Computed values

[r2SCAN meta-GGA] TiRh4Zn2Al (space group P4/mmm), (100) surface, ending in Rh2ZnAl over TiRh2Zn: work function φ = 4.62 eV
[r2SCAN meta-GGA] Cu3 Ni1 (111) (space group Pm3̄m), Cu3 Ni1-terminated, with Cu3 Ni1 beneath: work function φ = 4.89 eV
[r2SCAN meta-GGA] C1 Nb2 (011̄1) (space group P3̄m1), Nb-terminated, with C beneath: work function φ = 4.33 eV
[r2SCAN meta-GGA] P1 Ti1 V1 (100) (space group Pnma), V-terminated, with 2 P beneath: work function φ = 3.37 eV
[r2SCAN+rVV10] Ag1 Cu2 Sb1 Te4 (101) (space group I4̄2m), Ag-terminated, with Te beneath: work function φ = 4.38 eV
[r2SCAN meta-GGA] Ba3In2Al3 (space group P63/mmc), (10-10) surface, ending in half a plane of Ba over 2 Al: work function φ = 2.61 eV
[r2SCAN meta-GGA] Cu1 In1 S4 Ti1 (011) (space group Imma), terminated by a half-occupied layer of In, with Cu beneath: work function φ = 5.52 eV
[r2SCAN meta-GGA] Ti3Te (space group I-4), (110) surface, ending in Ti over Ti and Ti: work function φ = 3.29 eV
[r2SCAN meta-GGA] Cu2BeGeSe4 (space group I-42m), (110) surface, ending in Se over 2 Cu: work function φ = 5.43 eV
[r2SCAN meta-GGA] Ni4Ge3Si (space group Pm), (10-1) surface, ending in Ge over Ge and Ni: work function φ = 4.92 eV
[r2SCAN meta-GGA] UCuGa (space group P63/mmc), (0001) surface, ending in CuGa over U: work function φ = 4.55 eV
[r2SCAN meta-GGA] Ga1 Ir2 Si1 Sr1 (100) (space group P4/nmm), Ga1 Ir2 Si1 Sr1-terminated, with Ga1 Ir2 Si1 Sr1 beneath: work function φ = 3.75 eV
[r2SCAN meta-GGA] Hg2 Y1 (0001) (space group P6/mmm), terminated by 2 Hg, with Y beneath: work function φ = 4.28 eV
[r2SCAN+rVV10] Br4 Ce1 La1 (100) (space group P2/m), Br-terminated, with La beneath: work function φ = 4.12 eV
[r2SCAN+rVV10] La6 P4 Sn1 (001) (space group Cmcm), LaSn-terminated, with La beneath: work function φ = 2.93 eV
[r2SCAN meta-GGA] Al18 Mg3 Ta2 (111) (space group Fd3̄m), terminated by 3 Al, with 3 Al and Mg beneath: work function φ = 4.17 eV